First-principles data

Task: estimate the r2SCAN on HSE06 geometries result for a substitutional nitrogen impurity at the oxygen site neighboring a substitutional strontium impurity at the hafnium site (NO–SrHf) in ferroelectric orthorhombic hafnium oxide (charge 0, spin 1/2, on the O site with 3 Hf at a mean 2.10 Å, about C1 symmetry, nucleus: Hf with 7 O at 1.99 to 2.66 Å and 1 N at 2.17 Å, 2.17 Å from the atom with the most spin) (remark: the electron may be partly the host's own).
Answer: N↑ − N↓ in the atom's Voronoi cell -0.004 electrons

Q: What does HSE06 ΔSCF on r2SCAN+rVV10 geometries give for an O atom (in C9H17N2O3Zr; bonded to C and O; accepting an H bond from O; one of 2 alike) of the adsorbed product of the step O-Zr(C5H5)(NMe2)2* + O3 → O-Zr(NMe2)2(C5H5O3)* (earlier: ZrCp(NMe2)3 binds at O-H and loses NMe2 as HNMe2) on low-cristobalite SiO$_2$ (101) facet terminated by single silanols at 4.9/nm² (adsorption density 0.61 nm⁻²) (remark: its lab check passed, but had no case like this; the product may have lower forms; less sure, as electrons probably drifted into a level that the hole pulls down)?
A: The O 1s core-level binding energy (CLBE, from the surface's pre-adsorption vacuum level, aligned to one measured peak) is 539.60 eV and the O 1s binding energy shift relative to the substrate peak is 1.64 eV.

Task: estimate the r2SCAN molecular dynamics result for one impact of a neutral 50 eV Ar atom on β-Si$_3$N$_4$(0001) with a density of 6.0 nm⁻² F and 6.0 nm⁻² NH (incidence normal to the surface, impact site 0.1 Å from the uppermost Si atom, passing 0.93 Å from F sitting 1.1 Å above the top and 0.10 Å from Si sitting 0.1 Å below the top, target at 0 K, depths relative to the host's topmost atom, positive down) (remark: one trajectory, not a mean).
Answer: potential energy change at 0.8 fs -0.01 eV, potential energy change at 5 fs 0.13 eV, potential energy change at 9.2 fs 1.66 eV, potential energy change at 13.6 fs 8.89 eV, potential energy change at 18.7 fs 10.57 eV and potential energy change at 25 fs 18.96 eV